## BaCu2Ge (space group Pmmn, orthorhombic)
DFT-r2SCAN results
average volume per atom: 22 Å³/atom

## C20H40CuN6O6 (space group P-1, triclinic)
r2SCAN+rVV10 results
N 2p PDOS per atom integrated over occupied states: 3.1
N 2p-band center vs. VBM (occupied states): -6.69 eV
H 1s PDOS per atom integrated over occupied states: 0.7
H 1s-band center vs. VBM (occupied states): -5.90 eV
Cu 3d PDOS per atom integrated over occupied states: 9.4
Cu 3d-band center vs. VBM (occupied states): -2.33 eV

## Cs2TaSBr5 (space group I4mm, tetragonal)
r2SCAN+rVV10 results
conduction-band effective mass: 1.50 mₑ

## Ta3Fe8Al (space group P3m1, trigonal)
DFT-r2SCAN results
mean net atomic charge of Ta from Bader analysis: 0.87 e
mean net atomic charge of Fe from Bader analysis: -0.46 e
mean net atomic charge of Al from Bader analysis: 1.04 e

## Zr2RhIrAs2 (space group Pm, monoclinic)
DFT-r2SCAN results
stiffness coefficient c44: 60.6 GPa
stiffness coefficient c55: 60.7 GPa
stiffness coefficient c66: 68.1 GPa
stiffness coefficient c15: -10.3 GPa
stiffness coefficient c25: 10.3 GPa
stiffness coefficient c35: 0.0 GPa

## Sr4SnSbO (space group Cmcm, orthorhombic)
r2SCAN+rVV10 results
mean net atomic charge of Sr from Bader analysis: 1.38 e
mean net atomic charge of Sn from Bader analysis: -1.96 e
mean net atomic charge of Sb from Bader analysis: -2.01 e
mean net atomic charge of O from Bader analysis: -1.55 e

## ScRhGa3 (space group Pm-3m)
DFT-r2SCAN results
450 nm reflectance: 47 %
550 nm reflectance: 51 %
633 nm reflectance: 51 %
650 nm reflectance: 50 %

## NiZr2Se4 (space group Cm, monoclinic)
DFT-r2SCAN results
d_NN(Ni–Se): 2.29 Å
d_NN(Zr–Se): 2.64 Å

## C22H8F14N2O4 (space group P-1)
r2SCAN+rVV10 results
mean Bader atomic volume of carbon: 7.3 Å^3
mean Bader atomic volume of hydrogen: 5.8 Å^3
mean Bader atomic volume of oxygen: 17.3 Å^3
mean Bader atomic volume of nitrogen: 11.0 Å^3
mean Bader atomic volume of fluorine: 14.1 Å^3

## BaIrPdAs2 (space group I-4m2, tetragonal)
DFT-r2SCAN results
average volume per atom: 22 Å³/atom

## CeInSiS4 (space group P-1, triclinic)
r2SCAN+rVV10 results
electron density-of-states effective mass: 28 mₑ
effective density of states for electrons at T = 300 K: 3.6e+21 cm⁻³
energy distance to the next-lowest conduction band with the same spin orientation: 0.00 eV
effective hole mass for density of states calculations: 24 mₑ
effective density of states in the valence band at 300 K: 2.9e+21 cm⁻³
energy separation to the next valence band of the same spin: 0.03 eV

## MgAg4Ga (space group P4/mmm)
DFT-r2SCAN results
bulk modulus: 85 GPa